Simulation summary

A two-dimensional structure of SnZrS$_2$Se$_2$ was studied in GGA-PBEsol (remark: doubtful), where its density of states within about 0.4 eV of the Fermi level equals 0.166 states/eV per atom.
tetragonal chalcocite (Cu$_2$S) was studied in PET-OMAD-S (machine-learned potential), where its formation energy equals -0.16 eV per atom. As measured, Cu2S (P21/c) has a formation enthalpy of -19 kcal/mol, or -0.275 eV/atom (crystalline, from alpha sulfur).
A two-dimensional structure of WSeTe was studied in GGA-PBEsol (remark: doubtful), where its electron affinity equals 3.86 eV.
A (11$\bar{2}$0)-oriented surface of delafossite PtCoO$_2$ (4.2 Å slab) was studied in r²SCAN, where its net magnetic moment equals 0.29 μB per atom.